With MACE-MPA-0+D3(BJ) (machine-learned potential), we obtain for Sr2ZrSnO6 (Fm-3m) an E_form of -3.0 eV per atom.
With rev-vdW-DF2, we obtain for HF (hydrogen fluoride) (Cmc21) (remark: doubtful) an average nearest-neighbor distance of 1.050 Å, an a of 5.246 Å, a b-axis length of 3.419 Å, a lattice parameter c of 3.983 Å and a mean first-shell distance ⟨R⟩ for the F site of 1.050 Å.
Calculations on L10 CoPt with PBE yield an E_form of -0.1 eV per atom.
Calculations on Al2AsN (P4/mmm) (uniaxial strain ∥ [100]: -4.5%) with LDA yield a N(E) within ~0.2 eV of E_F of 0.140 states/eV per atom, an E(ε) − E(0) of 18.18 meV per atom and a σ (uniaxial, tension positive) of -11.01 GPa.
Calculations on InGaAlP3 (Cm) (under uniaxial strain of +1% in the [010] direction, other dimensions fixed) with PET-MAD-S 1.6 (machine-learned potential) yield an E(ε) − E(0) of 0.900 meV per atom and a σ (uniaxial, tension positive) of 1.313 GPa.
With PBE, we obtain for LaCN2Cl (P21/m) (biaxially strained by +1.5% in the (001) plane) a theoretical electronic band gap of 3.4 eV.
Calculations on AgIn (Pm-3m) with PBE+D3 yield a N(E) within ~0.2 eV of E_F of 0.394 states/eV per atom and a mean Fermi speed of 12.13 10⁵ m/s.
Calculations on Mg2Cd2SeTe3 (Cm) (uniaxial strain ∥ [001]: -1.6%) with HSE06@PBE yield a theoretical electronic band gap of 2.0 eV.
Calculations on TaZrTi2N4 (C2/m) with LDA (remark: doubtful: it includes the strain energy of another functional's geometry) yield an E_form of -2.2 eV per atom.
With PBE, we obtain for MnAu (C2/m) (-1.5% biaxial strain in the (100) plane) a magnetic moment of 0.0 Bohr magnetons per atom.
Calculations on AlInO3 (R3c) with LDA yield a theoretical smallest direct gap of 2.392 eV.
With non-SCC DFTB (tight binding), we obtain for β-trisilicon tetranitride (biaxially strained by +2.4% in the (0001) plane) a lowest zone-center optical phonon frequency (negative if imaginary) of 149.9 cm⁻¹.
Calculations on VZn3 (Pm-3m) (biaxially strained by -1.5% in the (001) plane) with PBE yield a lowest zone-center optical phonon frequency (negative if imaginary) of 149.8 cm⁻¹.
With PBEsol, we obtain for LiIr (P-6m2) (+2.25% shear strain between [0001] and [11-20]) a N(E) within ~0.2 eV of E_F of 0.635 states/eV per atom, an E(ε) − E(0) of 0.571 meV per atom and a stress in shear of 0.612 GPa.
Calculations on CeOSe (F-43m) with PBEsol yield a reciprocal of the direction-averaged inverse hole effective mass of 1.249 m_e.
Calculations on MgCd5S6 (P3m1) with PBE+D3(BJ) yield a V/N of 25 Å³/atom.